La2Rh4CoAs3 (P-4m2) was studied in DFT (r2SCAN), where its density of states within about 0.2 eV of the Fermi energy equals 0.566 states/eV per atom. ZnPbHg6Se8 (Pm) was studied in DFT (PBEsol), where its reflectivity at 589 nm equals 31.41 %, its refractive index n (λ = 589 nm) equals 3.286, its 589 nm extinction coefficient equals 0.890, its refractive index n (λ = 193 nm) equals 1.833 and its 193 nm extinction coefficient equals 1.953. lithium trisilicate (Li2Si3O7) (Pbcm) (-0.8% uniaxial strain along [100]) was studied in hybrid DFT (HSE06), where its calculated minimum direct band gap equals 7.260 eV, its total energy per atom referenced to zero strain equals 0.214 meV/atom and its tension-positive uniaxial stress equals -0.713 GPa. Within DFT (r2SCAN), Ti3Co2Au3 (P-62m) (+3.38% shear strain between [11-20] and [0001]) is found to have an average nearest-neighbor distance of 2.556 Å and a minimum first-shell distance around Ti of 2.483 Å. Within DFT (PBEsol), NbW2AgAl5 (C2) (+1% biaxial strain in the (100) plane) (remark: doubtful: it relaxed to a cell whose proportions differ from the given one's by over 8%) is found to have a cell volume per atom of 16 Å³ per atom. Within r2SCAN+rVV10, C2H8CaN2O4Te2 (P2_1/c) (at 8 GPa) is found to have a volumetric mass density of 3.485 g cm⁻³, an average nearest-neighbor distance of 1.194 Å and a ⟨dNN⟩ (Ca site, 6-fold coordination) of 2.399 Å. Within hybrid DFT (HSE06), calcium scandate (CaSc2O4) (Pnma) (at 5 GPa) is found to have a calculated minimum direct band gap of 5.211 eV. Within PET-OMat-S (machine-learned potential), Ru2Cu7Al3 (I-4m2) (+3% biaxial strain in the (001) plane) is found to have a total energy per atom referenced to zero strain of 1.983 meV/atom and a direction-averaged in-plane stress σip (positive for tension) of 1.021 GPa. NbMoRuCo (F-43m) was studied in DFT (r2SCAN) (remark: doubtful: the run may have ended in a false, metastable or unconverged electronic or spin state), where its magnetization M equals 0.0 μ_B/atom. Pt5Ni4Ag (P4/mmm) was studied in PET-OMat-S (machine-learned potential), where its formation energy from the elements equals -0.1 eV atom⁻¹. Within DFT (r2SCAN), Sr2TiMoO6 (Fm-3m) is found to have a volumetric mass density of 5.637 g cm⁻³, an average nearest-neighbor distance of 2.132 Å, a cell length a of 7.879 Å and a ⟨dNN⟩ (Mo site, 6-fold coordination) of 1.972 Å. Within r2SCAN+D3(BJ), W2SSe2Te (P3m1) (-0.8% biaxial strain in the (0001) plane) is found to have a cell volume per atom of 21 Å³ per atom.